## orthorhombic antipolar ZrO<sub>2</sub> (space group No. 61, Pbca) containing gallium on 12.5% of its cation sites and charge-balancing oxygen vacancies on 3.12% of its O sites, in-plane lattice fixed to the polar phase's (001) plane at -2% biaxial strain, most stable orientation of this phase, one Zr<sub>28</sub>Ga<sub>4</sub>O<sub>62</sub> special quasirandom structure
r²SCAN results
remark: not checked against measurements
smallest of the three pseudocubic lattice parameters: 4.953 Å
b<sub>pc</sub> (a<sub>pc</sub> ≤ b<sub>pc</sub> ≤ c<sub>pc</sub>): 5.177 Å
max(a<sub>pc</sub>, b<sub>pc</sub>, c<sub>pc</sub>): 5.220 Å

## orthorhombic antipolar ZrO<sub>2</sub> (space group No. 61, Pbca) containing barium on 6.25% of its cation sites and charge-balancing oxygen vacancies on 3.12% of its O sites, in-plane lattice fixed to the polar phase's (111) plane at +2% biaxial strain, most stable orientation of this phase, one Zr<sub>30</sub>Ba<sub>2</sub>O<sub>62</sub> special quasirandom structure
LDA results
remark: not checked against measurements
smallest of the three pseudocubic lattice parameters: 5.028 Å
b<sub>pc</sub> (a<sub>pc</sub> ≤ b<sub>pc</sub> ≤ c<sub>pc</sub>): 5.136 Å
max(a<sub>pc</sub>, b<sub>pc</sub>, c<sub>pc</sub>): 5.294 Å

## Ti-substituted Pbca ZrO<sub>2</sub> (antipolar orthorhombic), Ti/(all cations) = 12.5%, in-plane lattice fixed to the polar phase's (001) plane at -2% biaxial strain, most stable orientation of this phase, one Zr<sub>28</sub>Ti<sub>4</sub>O<sub>64</sub> special quasirandom structure
r2SCAN+rVV10 results
remark: not checked against measurements
smallest of the three pseudocubic lattice parameters: 4.916 Å
b<sub>pc</sub> (a<sub>pc</sub> ≤ b<sub>pc</sub> ≤ c<sub>pc</sub>): 5.155 Å
max(a<sub>pc</sub>, b<sub>pc</sub>, c<sub>pc</sub>): 5.221 Å

## tetragonal P42/nmc HfO<sub>2</sub> co-doped with La on 6.25% of cation sites and H on 3.12% of anion sites, zero pressure, one Hf<sub>30</sub>La<sub>2</sub>O<sub>62</sub>H<sub>2</sub> SQS
r2SCAN+rVV10 results
remark: not checked against measurements; the tetragonal cell is distorted, and is tetragonal only on average
smallest of the three pseudocubic lattice parameters: 5.084 Å
b<sub>pc</sub> (a<sub>pc</sub> ≤ b<sub>pc</sub> ≤ c<sub>pc</sub>): 5.104 Å
max(a<sub>pc</sub>, b<sub>pc</sub>, c<sub>pc</sub>): 5.184 Å

## tetragonal (P42/nmc) Hf0.75Zr0.25O2 with Y on 12.5% of the cation sites and compensating vacancies on 3.12% of the O sites, stress-free, one quasi-random Hf21Zr7Y4O62 cell
LDA results
smallest of the three pseudocubic lattice parameters: 5.051 Å
b<sub>pc</sub> (a<sub>pc</sub> ≤ b<sub>pc</sub> ≤ c<sub>pc</sub>): 5.052 Å
max(a<sub>pc</sub>, b<sub>pc</sub>, c<sub>pc</sub>): 5.069 Å

## Pbcn HfO<sub>2</sub> doped with Sr at a cation-site fraction of 3.12%, with O-site vacancy fractions of 1.56% compensating and 3.12% uncompensated, zero pressure, one Hf<sub>31</sub>SrO<sub>61</sub> SQS
r2SCAN+rVV10 results
remark: not checked against measurements; an electronic state is unsure
smallest of the three pseudocubic lattice parameters: 4.938 Å
b<sub>pc</sub> (a<sub>pc</sub> ≤ b<sub>pc</sub> ≤ c<sub>pc</sub>): 5.189 Å
max(a<sub>pc</sub>, b<sub>pc</sub>, c<sub>pc</sub>): 5.651 Å

## polar Pca2₁ phase of HfO<sub>2</sub> with 6.25 cat.% La and compensating vacancies on 1.56% of O sites, in-plane lattice fixed to the polar phase's (111) plane at 0% biaxial strain, most stable orientation of this phase, one Hf<sub>30</sub>La<sub>2</sub>O<sub>63</sub> special quasirandom structure
r2SCAN+rVV10 results
remark: not checked against measurements
smallest of the three pseudocubic lattice parameters: 5.045 Å
b<sub>pc</sub> (a<sub>pc</sub> ≤ b<sub>pc</sub> ≤ c<sub>pc</sub>): 5.095 Å
max(a<sub>pc</sub>, b<sub>pc</sub>, c<sub>pc</sub>): 5.260 Å

## ZrO<sub>2</sub>, antipolar o-phase (Pbca), Sr on 3.12% of cation sites, 1.56% of O sites vacant for charge compensation and another 3.12% of O sites vacant without compensation, zero pressure, one Zr<sub>31</sub>SrO<sub>61</sub> SQS
PBEsol results
remark: not checked against measurements
smallest of the three pseudocubic lattice parameters: 5.023 Å
b<sub>pc</sub> (a<sub>pc</sub> ≤ b<sub>pc</sub> ≤ c<sub>pc</sub>): 5.083 Å
max(a<sub>pc</sub>, b<sub>pc</sub>, c<sub>pc</sub>): 5.248 Å

## polar Pca2₁ phase of HfO<sub>2</sub> with 12.5 cat.% Sc and compensating vacancies on 3.12% of O sites, in-plane lattice fixed to the polar phase's (001) plane at +2% biaxial strain, most stable orientation of this phase, one Hf<sub>28</sub>Sc<sub>4</sub>O<sub>62</sub> special quasirandom structure
PBEsol results
remark: not checked against measurements
smallest of the three pseudocubic lattice parameters: 4.967 Å
b<sub>pc</sub> (a<sub>pc</sub> ≤ b<sub>pc</sub> ≤ c<sub>pc</sub>): 5.128 Å
max(a<sub>pc</sub>, b<sub>pc</sub>, c<sub>pc</sub>): 5.306 Å

## aluminum and vanadium co-doped ZrO<sub>2</sub>, antipolar orthorhombic phase (Pbca), at 6.25% and 6.25% of cation sites, respectively, zero pressure, one Zr<sub>28</sub>Al<sub>2</sub>V<sub>2</sub>O<sub>64</sub> SQS
r²SCAN results
remark: not checked against measurements
smallest of the three pseudocubic lattice parameters: 4.994 Å
b<sub>pc</sub> (a<sub>pc</sub> ≤ b<sub>pc</sub> ≤ c<sub>pc</sub>): 5.069 Å
max(a<sub>pc</sub>, b<sub>pc</sub>, c<sub>pc</sub>): 5.220 Å

## Hf<sub>0.5</sub>Zr<sub>0.5</sub>O<sub>2</sub> in the tetragonal P42/nmc phase with 6.25% germanium and 6.25% titanium substitution on the cation sublattice, zero pressure, one Hf<sub>14</sub>Zr<sub>14</sub>Ge<sub>2</sub>Ti<sub>2</sub>O<sub>64</sub> SQS
LDA results
remark: not checked against measurements
smallest of the three pseudocubic lattice parameters: 4.988 Å
b<sub>pc</sub> (a<sub>pc</sub> ≤ b<sub>pc</sub> ≤ c<sub>pc</sub>): 5.001 Å
max(a<sub>pc</sub>, b<sub>pc</sub>, c<sub>pc</sub>): 5.137 Å

## polar Pca2₁ phase of ZrO<sub>2</sub> with 6.25 cat.% La and compensating vacancies on 1.56% of O sites, in-plane lattice fixed to the polar phase's (111) plane at -2% biaxial strain, most stable orientation of this phase, one Zr<sub>30</sub>La<sub>2</sub>O<sub>63</sub> special quasirandom structure
PBEsol results
remark: not checked against measurements
smallest of the three pseudocubic lattice parameters: 5.065 Å
b<sub>pc</sub> (a<sub>pc</sub> ≤ b<sub>pc</sub> ≤ c<sub>pc</sub>): 5.099 Å
max(a<sub>pc</sub>, b<sub>pc</sub>, c<sub>pc</sub>): 5.239 Å

## antipolar orthorhombic (Pbca) Hf0.75Zr0.25O2 with Ca on 3.12% of the cation sites and compensating vacancies on 1.56% of the O sites, stress-free, one quasi-random Hf23Zr8CaO63 cell
PBEsol results
remark: not checked against measurements
smallest of the three pseudocubic lattice parameters: 5.003 Å
b<sub>pc</sub> (a<sub>pc</sub> ≤ b<sub>pc</sub> ≤ c<sub>pc</sub>): 5.074 Å
max(a<sub>pc</sub>, b<sub>pc</sub>, c<sub>pc</sub>): 5.232 Å

## cation-codoped polar orthorhombic Hf<sub>0.5</sub>Zr<sub>0.5</sub>O<sub>2</sub> containing Al (6.25% of cation sites) and Ta (6.25% of cation sites), in-plane lattice fixed to the polar phase's (001) plane at -2% biaxial strain, most stable orientation of this phase, one Hf<sub>14</sub>Zr<sub>14</sub>Al<sub>2</sub>Ta<sub>2</sub>O<sub>64</sub> special quasirandom structure
r²SCAN results
remark: not checked against measurements
smallest of the three pseudocubic lattice parameters: 4.910 Å
b<sub>pc</sub> (a<sub>pc</sub> ≤ b<sub>pc</sub> ≤ c<sub>pc</sub>): 5.168 Å
max(a<sub>pc</sub>, b<sub>pc</sub>, c<sub>pc</sub>): 5.287 Å

## monoclinic (P21/c) ZrO2 with Al on 12.5% of the cation sites and compensating vacancies on 3.12% of the O sites, clamped to the polar phase's (001) plane at -2% biaxial strain, in its own lowest orientation, one quasi-random Zr28Al4O62 cell
r2SCAN+rVV10 results
remark: not checked against measurements
smallest of the three pseudocubic lattice parameters: 4.926 Å
b<sub>pc</sub> (a<sub>pc</sub> ≤ b<sub>pc</sub> ≤ c<sub>pc</sub>): 5.138 Å
max(a<sub>pc</sub>, b<sub>pc</sub>, c<sub>pc</sub>): 5.303 Å

## tetragonal-phase ZrO<sub>2</sub> (P42/nmc) with substitutional carbon on 1.56% of the anion sublattice and 1.56% of oxygen sites left empty as compensating vacancies, Zr<sub>32</sub>CO<sub>62</sub> supercell, cell shape and volume relaxed to zero stress
r2SCAN+rVV10 results
remark: not checked against measurements
smallest of the three pseudocubic lattice parameters: 5.092 Å
b<sub>pc</sub> (a<sub>pc</sub> ≤ b<sub>pc</sub> ≤ c<sub>pc</sub>): 5.092 Å
max(a<sub>pc</sub>, b<sub>pc</sub>, c<sub>pc</sub>): 5.178 Å

## polar orthorhombic (Pca21) Hf0.5Zr0.5O2 with Ce on 12.5% of the cation sites, clamped to the polar phase's (001) plane at +2% biaxial strain, in its own lowest orientation, one quasi-random Hf14Zr14Ce4O64 cell
r²SCAN results
remark: not checked against measurements
smallest of the three pseudocubic lattice parameters: 5.049 Å
b<sub>pc</sub> (a<sub>pc</sub> ≤ b<sub>pc</sub> ≤ c<sub>pc</sub>): 5.207 Å
max(a<sub>pc</sub>, b<sub>pc</sub>, c<sub>pc</sub>): 5.411 Å

## P21/c-phase Hf<sub>0.5</sub>Zr<sub>0.5</sub>O<sub>2</sub> with 12.5% of the cation sites taken by Y and 6.25% of the anion sites taken by F, zero pressure, one Hf<sub>14</sub>Zr<sub>14</sub>Y<sub>4</sub>O<sub>60</sub>F<sub>4</sub> SQS
LDA results
remark: not checked against measurements
smallest of the three pseudocubic lattice parameters: 5.127 Å
b<sub>pc</sub> (a<sub>pc</sub> ≤ b<sub>pc</sub> ≤ c<sub>pc</sub>): 5.178 Å
max(a<sub>pc</sub>, b<sub>pc</sub>, c<sub>pc</sub>): 5.273 Å

## Sn:HfO<sub>2</sub> in the non-polar Pbcn phase, 6.25% Sn on cation sites, in-plane lattice fixed to the polar phase's (001) plane at 0% biaxial strain, most stable orientation of this phase, one Hf<sub>30</sub>Sn<sub>2</sub>O<sub>64</sub> special quasirandom structure
r²SCAN results
remark: not checked against measurements
smallest of the three pseudocubic lattice parameters: 5.027 Å
b<sub>pc</sub> (a<sub>pc</sub> ≤ b<sub>pc</sub> ≤ c<sub>pc</sub>): 5.255 Å
max(a<sub>pc</sub>, b<sub>pc</sub>, c<sub>pc</sub>): 5.631 Å

## tetragonal P42/nmc HfO<sub>2</sub> with Ag substituting 6.25% of the cation sites and charge-compensating vacancies on 4.69% of the O sites, zero pressure, one Hf<sub>30</sub>Ag<sub>2</sub>O<sub>61</sub> SQS
r2SCAN+rVV10 results
remark: not checked against measurements; the tetragonal cell is distorted, and is tetragonal only on average
smallest of the three pseudocubic lattice parameters: 5.084 Å
b<sub>pc</sub> (a<sub>pc</sub> ≤ b<sub>pc</sub> ≤ c<sub>pc</sub>): 5.087 Å
max(a<sub>pc</sub>, b<sub>pc</sub>, c<sub>pc</sub>): 5.128 Å

## HfO<sub>2</sub> in the tetragonal P42/nmc phase with 6.25% calcium and 12.5% niobium substitution on the cation sublattice, zero pressure, one Hf<sub>26</sub>Nb<sub>4</sub>Ca<sub>2</sub>O<sub>64</sub> SQS
PBEsol results
remark: not checked against measurements; the tetragonal cell is distorted, and is tetragonal only on average
smallest of the three pseudocubic lattice parameters: 5.055 Å
b<sub>pc</sub> (a<sub>pc</sub> ≤ b<sub>pc</sub> ≤ c<sub>pc</sub>): 5.067 Å
max(a<sub>pc</sub>, b<sub>pc</sub>, c<sub>pc</sub>): 5.262 Å

## polar orthorhombic ZrO<sub>2</sub> (space group 29) with a cation-site Ce fraction of 12.5%, in-plane lattice fixed to the polar phase's (001) plane at +2% biaxial strain, most stable orientation of this phase, one Zr<sub>28</sub>Ce<sub>4</sub>O<sub>64</sub> special quasirandom structure
PBEsol results
remark: not checked against measurements
smallest of the three pseudocubic lattice parameters: 5.038 Å
b<sub>pc</sub> (a<sub>pc</sub> ≤ b<sub>pc</sub> ≤ c<sub>pc</sub>): 5.204 Å
max(a<sub>pc</sub>, b<sub>pc</sub>, c<sub>pc</sub>): 5.395 Å

## orthorhombic antipolar HfO<sub>2</sub> (space group No. 61, Pbca) containing indium on 6.25% of its cation sites and charge-balancing oxygen vacancies on 1.56% of its O sites, in-plane lattice fixed to the polar phase's (001) plane at -2% biaxial strain, most stable orientation of this phase, one Hf<sub>30</sub>In<sub>2</sub>O<sub>63</sub> special quasirandom structure
LDA results
remark: not checked against measurements
smallest of the three pseudocubic lattice parameters: 4.888 Å
b<sub>pc</sub> (a<sub>pc</sub> ≤ b<sub>pc</sub> ≤ c<sub>pc</sub>): 5.080 Å
max(a<sub>pc</sub>, b<sub>pc</sub>, c<sub>pc</sub>): 5.191 Å

## polar orthorhombic (Pca21) ZrO<sub>2</sub>, 0% biaxial strain relative to the polar phase's (011) plane, lowest-energy orientation for this phase
PBEsol results
remark: not checked against measurements
smallest of the three pseudocubic lattice parameters: 5.050 Å
b<sub>pc</sub> (a<sub>pc</sub> ≤ b<sub>pc</sub> ≤ c<sub>pc</sub>): 5.070 Å
max(a<sub>pc</sub>, b<sub>pc</sub>, c<sub>pc</sub>): 5.257 Å